Pm-3m PrCd(110) on P3_121 BeF2(01-11), coincidence cell 2 by r2SCAN+rVV10 with HSE06 band edges (remark: this method failed a lab check: a barrier's change between two metals on one substrate; 4f levels left out) => n-SBH 2.98 eV, p-SBH 8.09 eV